We ran hybrid DFT (HSE06) on a hafnium–titanium defect pair (Hf_{Al}–Ti_{Al}) in 2H-aluminum nitride (charge +1, spin 1/2, about Cs symmetry, nucleus: Al with 4 N at 1.87 to 1.91 Å, 2.96 Å from the atom with the most spin, mean of 2 alike) (remark: the isotropic part lacks core polarization) and found that its ²⁷Al isotropic hyperfine coupling constant is 3.60 MHz and its ²⁷Al dipolar hyperfine coupling b (A∥ = a_iso + 2b) is 0.64 MHz. We ran DD-PBE0 on HSE06 geometries on a cobalt interstitial defect (Co_{i}) in corundum (alumina) (charge +2, spin 3/2, about Ci symmetry, nucleus: Al with 6 O at 1.83 to 2.03 Å, 3.69 Å from the atom with the most spin, mean of 2 alike) (remark: the isotropic part lacks core polarization) and found that its ²⁷Al isotropic hyperfine coupling constant is 1.48 MHz and its ²⁷Al dipolar hyperfine coupling b (A∥ = a_iso + 2b) is 0.52 MHz.